Computed values

With RPBE ΔSCF on r2SCAN+rVV10 geometries, we obtain for a surface Co atom (bonded to 9 Co, and to Cl of the adsorbate; level with the adsorbate-free surface's top heavy atom; one of 3 alike) beside the adsorbed product of the step SiCl4 → SiCl3* + Cl* on Co(0001) (clean surface) (surface coverage 1.19 nm⁻²) (remark: its lab check passed, but had no case like this; the product may have lower forms; about the mean of a spin-split line) a core-level Co 2p3/2 binding-energy shift (relative to the substrate's own line) of -0.23 eV.
With r2SCAN ΔSCF on r2SCAN+rVV10 geometries, we obtain for a Co atom (in C2HCoO2; bonded to H and 2 C, and to 3 Si of the surface) of the adsorbed product of the step Si-H* + CoCp(CO)2 → Si-Co(CO)2* + CpH on Si(100)-(2×1), with one H on each dimer atom (coverage 0.85 per nm²) (remark: not checked against measurements; the product may have lower forms; less sure for a transition metal in a compound) a core-level Co 2p3/2 binding-energy shift (relative to Co bonded to 7 C in gaseous CoCp(CO)2) of -2.25 eV, an initial-state part of the Co 2p3/2 shift (relative to Co bonded to 7 C in gaseous CoCp(CO)2) of 0.18 eV and a final-state (screening) part of the Co 2p3/2 shift (relative to Co bonded to 7 C in gaseous CoCp(CO)2) of -2.43 eV.
Calculations on a Co atom (bonded to N and 3 C) of intact adsorbed Co(CO)3(NO) on Ir(111) (clean surface) (surface coverage 0.98 nm⁻²) with r2SCAN ΔSCF on r2SCAN+rVV10 geometries (remark: not checked against measurements; at best metastable, as a reacted form is lower; less sure for a transition metal in a compound) yield a core-level Co 2p3/2 binding-energy shift (relative to Co bonded to N and 3 C in gaseous Co(CO)3(NO), after adding the adsorbate-free surface's work function) of -3.13 eV, an initial-state part of the Co 2p3/2 shift (relative to Co bonded to N and 3 C in gaseous Co(CO)3(NO), after adding the adsorbate-free surface's work function) of -0.48 eV and a final-state (screening) part of the Co 2p3/2 shift (relative to Co bonded to N and 3 C in gaseous Co(CO)3(NO), after adding the adsorbate-free surface's work function) of -2.65 eV.
Calculations on a Co atom (bonded to 5 C, and to Mo of the surface) of intact adsorbed dicobalt hexacarbonyl tert-butylacetylene on Mo(110) (clean surface) (surface coverage 0.65 nm⁻²) with RPBE ΔSCF on r2SCAN+rVV10 geometries (remark: not checked against measurements; partly dissociated, with a bond stretched by over 18%; less sure for a transition metal in a compound) yield a core-level Co 2p3/2 binding-energy shift (relative to Co bonded to 5 C and Co in gaseous CCTBA, after adding the adsorbate-free surface's work function) of -3.01 eV.